crystal & space group & case & theory & result \\
\hline
InAg$_{2}$BS$_{4}$ & I$\bar{4}$, no. 82 & - & HSE06 hybrid DFT & calculated smallest direct band-gap energy E$_{g}$,dir 2.39 eV \\
Zn$_{2}$AsN$_{3}$ & Imm2, no. 44 & - & r2SCAN meta-GGA & modulus of rigidity (G) 85 GPa; E 219 GPa \\
half-Heusler CoTaSb(110) surface & - & nonmagnetic calculation & r2SCAN meta-GGA & WF 4.39 eV \\
barium tin oxide (BaSnO$_{2}$) & P2$_{1}$/c, no. 14 & - & TASK & calculated min. direct gap minus E$_{g}$ (TASK mGGA) 0.02 eV \\